Simulation summary

In experiments on undoped MgTi2O5 (pseudobrookite, Cmcm), the band gap is 3.4 eV. Within PBE0, a Cu_Ti center in karrooite (MgTi2O5) (8.33% Cu) (remark: doubtful) is found to have a calculated width of the largest electronic gap close to E_F of 2.384 eV.